Computed values

Formula & Space group & Theory & ΔHf [eV per atom] & measured \\
\hline
La6VN & Cmcm & r2SCAN meta-GGA & -0.35 & - \\
Cr5B & Pmmm & r2SCAN meta-GGA & -0.09 & - \\
YRu3P4 & Pc & r²SCAN+rVV10 & -0.80 & - \\
Dy2PdGeO6 & P-1 & r2SCAN meta-GGA & -2.64 & - \\
VRhGa2 & P4/mmm & r2SCAN meta-GGA & -0.43 & - \\
CrSnF7 & P-1 & r²SCAN+U+rVV10 & -2.81 & - \\
SrCaMoTe4 & P-1 & r2SCAN meta-GGA & -1.19 & - \\
Y2ZnAs2Se & Pnma & r²SCAN+rVV10 & -1.42 & - \\
β-tin selenide & - & vdW-DF3-opt2 & -0.46 & formation enthalpy -94.5 kJ/mol (β, 298 K) \\
MgZn2P2 & P-3m1 & LAK & -0.47 & - \\
Ba2MgSe4 & C222 & r²SCAN+rVV10 & -1.65 & - \\
CuTaF8 & P21/c & r²SCAN+rVV10 & -2.75 & - \\